Computed values

| Crystal | System | Theory | Remark | Result |
|---|---|---|---|---|
| bare Co(0001) slab | C atom (bonded to 3 H and C; 3.8 Å above the adsorbate-free surface's top heavy atom) of intact adsorbed AlEt3, coverage 1.19 per nm² | r2SCAN on r2SCAN+rVV10 geometries | partly dissociated, with a bond stretched by over 18%; at best metastable, as a reacted form is lower; the hole is probably overscreened in this small cell | Bader charge of C with the core hole (hole charge included) -1.09 e; adsorbate Bader electron gain in the core-hole state (overstates charge transfer) 0.50 |
| hydroxylated (-111) face of monoclinic-phase ZrO<sub>2</sub> bearing 4.5 bridging OH groups per square nanometer | C atom (bonded to H, 2 C and Pt; one of 3 alike) of intact adsorbed Pt(MeCp)Me3, coverage 0.75 per nm² | r2SCAN on r2SCAN+rVV10 geometries | - | ground-state q<sub>Bader</sub>(C) -0.15 e; Bader charge of C with the core hole (hole charge included) -1.23 e; adsorbate Bader electron gain in the core-hole state (overstates charge transfer) 0.08; initial-state C 1s CLS range over like atoms (max − min) 0.28 eV |